First-principles data

Q: What does DFT (LDA) give for hexagonal KCu4In6 in P-6m2, No. 187?
A: The bulk modulus is 74 GPa.